Calculated properties

Formula	Theory	Remark	log10 k$_∞$ at 100 °C (upper limit, k$_∞$ in cm³ molecule⁻¹ s⁻¹)	log10 k$_∞$ at 200 °C (upper limit, k$_∞$ in cm³ molecule⁻¹ s⁻¹)	log10 k$_∞$ at 300 °C (upper limit, k$_∞$ in cm³ molecule⁻¹ s⁻¹)	log10 k$_∞$ at 400 °C (upper limit, k$_∞$ in cm³ molecule⁻¹ s⁻¹)
gas-phase ligand exchange Ti(N(CH3)2)2Cl2 + AlH3 → TiH(N(CH3)2)Cl2 + AlH2(N(CH3)2)	collision-limit rate theory on PW6B95-D3(BJ)//ωB97X-D3(BJ)	not checked against measurements; no saddle was found, and the real rate may be far lower; the pair may be trapped as a complex	-12.4	-11.4	-10.7	-10.3